- InSc2Te4 (#63), neutral Te vacancy defect (VTe): r2SCAN+rVV10 change of the net moment by a vacancy 0.00 μB
- W4Ta(112) (#139): r2SCAN surface energy 3.7 J/m2
- RuZr5N3 (#123): r2SCAN shear modulus 113 GPa, Young's modulus 288 GPa
- GaTeI (Pnma): r2SCAN+rVV10 shear modulus 10.9 GPa, Young's modulus 27.4 GPa
- RuAgBa2O6 (#12): r2SCAN largest atomic moment 0.99 μB, magnetisation 0.00 T
- AlSrNaH2F4 (#143): r2SCAN+rVV10 bulk modulus 43 GPa
- Mg3SiO (#15): r2SCAN+rVV10 bulk modulus 58 GPa
- Cu3AsTe4(112) (#121), slab: large: the study of adsorption in BEEF-vdW (on RPBE's structures) spread of the adsorption energy of H over BEEF-vdW's ensemble 0.07 eV, spread of the adsorption energy of CO over BEEF-vdW's ensemble 0.12 eV, spread of the adsorption energy of H less that of CO over BEEF-vdW's ensemble 0.14 eV
- BaRb2O2 (#19): HSE06+D3 formation energy -1.7 eV/atom
- Hg3Ge23 (#223): r2SCAN+rVV10 formation energy 0.0 eV/atom
- Sn2NaI4Br(110) (#63): r2SCAN surface energy 0.0 J/m2
- La6N2H4As5(100) (#14): r2SCAN adsorption energy of OH by r2SCAN -2.03 eV, adsorption energy of H2O by r2SCAN -0.54 eV, adsorption energy of OH less that of H2O by r2SCAN -1.50 eV
- W3HfNiO12 (#198): HSE06 calculated band gap 5.2 eV
- GeNCl(01-18) (#160): r2SCAN+rVV10 (remark: may be polar) surface energy 0.9 J/m2
- ZnIn2SnSb4 (I-42m): r2SCAN+rVV10 density 5.68 g/cm³, energy above competing phases 6 meV/atom, cohesive energy 2.82 eV/atom
- Al5Rh2 (#72): r2SCAN formation energy -0.7 eV/atom
- LiTaAl2 (P4/mmm): r2SCAN formation energy -0.2 eV/atom
- GaInCuAgS4 (#82), P replacing S (PS): r2SCAN+rVV10, against HSE06's band edges defect's acceptor level, above the valence-band top 0.88 eV, defect's deepest level, from the nearer band edge 0.74 eV
- trivanadium heptaoxide (#129): r2SCAN (remark: the magnetic order is undecided) largest atomic moment 0.51 μB, magnetisation 0.00 T, size of the spin polarisation at Fermi level 0.00 %, lead of parallel spins over the best other order -1 meV per magnetic atom
- LiCl·H2O(110) (#63): r2SCAN+rVV10 surface energy 0.2 J/m2
- In18GeSb6S35 (#6): HSEsol (remark: the magnetic order is undecided) largest atomic moment 0.32 μB, magnetisation 0.02 T
- SnAl8O14 (#12): HSE06 calculated band gap 4.6 eV
- Zr2LiGe2PS (#129): r2SCAN density 5.56 g/cm³, energy above competing phases 98 meV/atom, cohesive energy 4.95 eV/atom, states at Fermi level 0.17 per eV per atom
- U8HgSr7Ba16O48 (#139): HSE06 formation energy -3.1 eV/atom